When selenium disulfide in C2 is calculated with PBEsol+D3(BJ), the computed VBM–CBM gap is 1.3 eV.

When a lead dopant on a gold site (Pb_Au) in gold(I) sulfide in Pn3̄m (1-in-16 replacement) is calculated with PBE+D3(BJ), the computed gap between the highest occupied and lowest unoccupied levels is 0.000 eV.

We ran DFT-PBE on indium gallium aluminum arsenide (InGaAlAs₃) in P3m1 and found that its mean atomic volume is 26 Å³ per atom.

When the (110) face of Li-In compound Li₃In in Fm3̄m (4.7 Å thin film) is calculated with DFT-PBE (remark: doubtful), the density of states N(E) averaged over approximately EF ± 0.2 eV is 0.448 states/eV per atom.

We ran PBE+D3(BJ) on a sheet of ZrTiN2Cl2 in Pmm2 (1 layer) and found that its energy of cleavage is 0.3 J m⁻².

We ran PW91+U on PtCoO2 in R-3m (under -2.25% of biaxial strain in the (0001) plane (on the ordered crystal's own axes)) and found that its density of states N(E) averaged over approximately EF ± 0.4 eV is 0.213 states/eV per atom.

We ran revTPSS on lithium strontium lead nitride (Li₂SrPbN₂) in Fmmm (remark: doubtful: it includes the strain energy of another functional's geometry) and found that its enthalpy of mixing ΔH_mix from the P42/mmc end members LiSrN and LiPbN is -10.79 meV/atom.

When ScKSTe in R3m is calculated with DFT-PBE, the mean atomic volume is 28 Å³ per atom.